1. amorphous InGaZnO4 of low density (4.75 g/cm³), O atom (bonded to 2 In, 1 Ga and 1 Zn; 3.35 Å from the defect) at an O vacancy (charge 0; the missing O was bonded to 1 In and 2 Ga; nearest metals In at 1.6 Å, Ga at 1.6 Å, Ga at 2.5 Å, Ga at 3.3 Å and Ga at 3.6 Å): HSE06 on r2SCAN geometries (remark: such values missed their lab check; a learned potential made the glass; includes a lasting rearrangement of the glass) ¹⁷O QCC (C_Q) 2.79 MHz